Compound, Case, Method, Remark, Result
gaseous CH2C(NH2)NH2, at 10 Pa with 100 Pa N2 as the bath gas, unimolecular rate theory on CCSD(T)//PBE0-D3(BJ), the same calculation in ωB97M-V missed its lab check on main-group rates; faster routes may be missing, "upper bound on the total one-step unimolecular decomposition rate constant, as log10(k/s⁻¹), at 100 °C -33.0; upper bound on the total one-step unimolecular decomposition rate constant, as log10(k/s⁻¹), at 200 °C -22.4; upper bound on the total one-step unimolecular decomposition rate constant, as log10(k/s⁻¹), at 300 °C -15.5; upper bound on the total one-step unimolecular decomposition rate constant, as log10(k/s⁻¹), at 400 °C -10.6; conservative (lower-bound) decomposition temperature, total one-step unimolecular rate of 0.01 s⁻¹ 700 °C"
gaseous CH3CF2, "name: 1,1-difluoroethyl radical", B2GP-PLYP-D3(BJ)//ωB97X-D3(BJ), not checked against measurements, vertical ionisation energy (VIE) 9.23 eV; anion vertical detachment energy 1.60 eV
"Si(OH)2F-OSiH3 + NH2OH(aq) (Si–O cleavage, attack via the etchant's O, SiO2 cluster model)", "3 additional explicit water molecules, 1 M etchant, associative mechanism", ωB97M-V/SMD//B3LYP-D4, this method missed its lab check, "relative electronic energy of the pre-reactive complex (separated reactants set to zero) -46.5 kJ/mol; ΔE_elec of TS1 (Si-O formation) vs. separated reactants -26.6 kJ/mol; electronic energy of adduct IM1 with respect to the separated reactants -57.6 kJ/mol; electronic energy of TS2 (H transfer) relative to the separated reactants 6.5 kJ/mol; relative electronic energy of the second intermediate (adduct, separated reactants set to zero) 1.6 kJ/mol; ΔE(TS3, Si–O cleavage) relative to isolated reactants 6.9 kJ/mol"
amorphous InGaO_x (In/Ga = 1/2), "O atom (bonded to 1 In and 2 Ga; 3.37 Å from the defect) at an O vacancy holding two H (charge 0; as two H on metals; the missing O was bonded to 1 In and 2 Ga; nearest metals Ga at 1.9 Å, In at 2.4 Å, In at 3.1 Å, Ga at 3.3 Å and Ga at 3.4 Å)", HSE06 on r²SCAN geometries, such values missed their lab check; a learned potential made the glass; includes a lasting rearrangement of the glass, ¹⁷O quadrupole coupling constant (C_Q) -4.39 MHz